First-principles data

Hg2AsF6 (I4/mmm) by r2SCAN+rVV10 → transport spin polarization (negative if minority spins dominate) 0.00 %, rms electron velocity at the Fermi level 3.61 10⁵ m/s, smallest principal plasma frequency 0.10 eV, resistivity × mean free path (ρλ) 40.2 10⁻¹⁶ Ω m², ρ × λ (best axis) 26.8 10⁻¹⁶ Ω m², plasma frequency for light polarized along a 2.69 eV